Simulation summary

Calculations on orthorhombic Al$_2$MgGeAs$_4$ (space group Pmn2$_1$, #31) with r²SCAN+rVV10 yield a density of 3.97 g/cm³, an energy above competing phases of 17 meV/atom and a cohesive energy of 3.67 eV/atom.
Calculations on HfTaC (space group P3m1) with DFT (r2SCAN) yield a density of 13.79 g/cm³, an energy above competing phases of 78 meV/atom, a cohesive energy of 7.99 eV/atom and a states at Fermi level of 0.77 per eV per atom.
With r²SCAN+U, we obtain for monoclinic Ti$_{17}$CrO$_{36}$ (space group Cm, #8) a density of 3.88 g/cm³ and an energy above competing phases of 12 meV/atom.
Calculations on La2WO6 (space group P212121) with DFT (r2SCAN) yield a density of 6.92 g/cm³, an energy above competing phases of -41 meV/atom and a cohesive energy of 6.93 eV/atom.
With DFT (r2SCAN), we obtain for orthorhombic Cd$_3$MgTe$_4$ (space group Pmn2$_1$, #31) a density of 5.18 g/cm³, an energy above competing phases of 4 meV/atom and a cohesive energy of 2.44 eV/atom.
With r²SCAN+rVV10, we obtain for monoclinic Ga$_4$Cu$_3$Se$_8$ (space group C2, #5) a density of 5.50 g/cm³, an energy above competing phases of 4 meV/atom, a cohesive energy of 3.64 eV/atom and a states at Fermi level of 0.42 per eV per atom.
With DFT (r2SCAN), we obtain for cubic Tl$_3$La$_4$Li (space group Im$\bar{3}$m, #229) a density of 7.86 g/cm³, an energy above competing phases of 36 meV/atom, a cohesive energy of 3.37 eV/atom and a states at Fermi level of 0.63 per eV per atom.
Calculations on LiCu4O5 (space group I4/m) (no spin) with DFT (r2SCAN) yield a density of 5.67 g/cm³, a cohesive energy of 3.99 eV/atom and a states at Fermi level of 0.431 per eV per atom.
Calculations on tetragonal Na$_2$SrAl$_2$SiO$_{12}$P$_2$ (space group I4$_1$/acd, #142) with DFT (r2SCAN) yield a density of 3.77 g/cm³, an energy above competing phases of 72 meV/atom and a cohesive energy of 5.68 eV/atom.
Calculations on monoclinic SnPdTe$_4$ (space group P2/m, #10) with r²SCAN+rVV10 yield a density of 7.44 g/cm³, a cohesive energy of 3.24 eV/atom and a states at Fermi level of 0.423 per eV per atom.
With DFT (r2SCAN), we obtain for trigonal Al$_6$Hf$_2$Na$_2$C$_7$ (space group P$\bar{3}$m1, #164) a density of 4.71 g/cm³, an energy above competing phases of 94 meV/atom, a cohesive energy of 5.58 eV/atom and a states at Fermi level of 0.24 per eV per atom.
Calculations on triclinic V$_{15}$MgLi$_{12}$Na$_3$SiO$_{48}$ (space group P1, #1) (NM calculation) with DFT (r2SCAN) yield a density of 2.98 g/cm³ and a cohesive energy of 5.47 eV/atom.
With DFT (r2SCAN), we obtain for IrPbSnGe (space group P21/c) a density of 11.02 g/cm³, an energy above competing phases of 132 meV/atom, a cohesive energy of 4.35 eV/atom and a states at Fermi level of 0.38 per eV per atom.
Calculations on tetragonal ZrScKO$_4$ (space group P$\bar{4}$2$_1$m, #113) with DFT (r2SCAN) yield a density of 3.95 g/cm³, an energy above competing phases of 93 meV/atom and a cohesive energy of 6.40 eV/atom.
With DFT (r2SCAN), we obtain for In4Hf9N6 (space group P-6m2) a density of 12.08 g/cm³, an energy above competing phases of 17 meV/atom, a cohesive energy of 6.34 eV/atom and a states at Fermi level of 0.28 per eV per atom.
With DFT (r2SCAN), we obtain for monoclinic Ni$_{47}$Ti$_{16}$ (space group C2/m, #12) (NM calculation) a density of 8.07 g/cm³, a cohesive energy of 5.10 eV/atom and a states at Fermi level of 0.169 per eV per atom.
With DFT (PBEsol), we obtain for monoclinic AuPt$_6$PdZr$_2$ (space group C2/m, #12) a density of 17.26 g/cm³ and a states at Fermi level of 0.42 per eV per atom.
Calculations on triclinic TlSb$_3$N$_{36}$ (space group P1, #1) with r²SCAN+rVV10 yield a density of 3.27 g/cm³.
With DFT (r2SCAN), we obtain for LaPt3Au2 (space group R3m) a density of 16.32 g/cm³, an energy above competing phases of 7 meV/atom, a cohesive energy of 5.38 eV/atom and a states at Fermi level of 0.39 per eV per atom.
With r²SCAN+rVV10, we obtain for WRe3ON7H4 (space group Pm) a density of 9.83 g/cm³, an energy above competing phases of 1 meV/atom and a cohesive energy of 5.35 eV/atom.
Calculations on cubic Cd$_{27}$Te$_{23}$Se$_4$ (space group F$\bar{4}$3m, #216) with r²SCAN+rVV10 yield a density of 5.76 g/cm³ and a cohesive energy of 2.43 eV/atom.
With r²SCAN+rVV10, we obtain for triclinic HfTmTlSe$_4$ (space group P$\bar{1}$, #2) a density of 6.95 g/cm³ and an energy above competing phases of 26 meV/atom.
Calculations on KBa31Ti7PN32 (space group P1, triclinic) with r²SCANh yield a density of 5.63 g/cm³ and an energy above competing phases of 58 meV/atom.
Calculations on monoclinic Ga$_3$Mn$_2$Se$_6$ (space group C2/m, #12) with r²SCAN+rVV10 yield a density of 4.91 g/cm³, an energy above competing phases of 85 meV/atom and a cohesive energy of 3.63 eV/atom.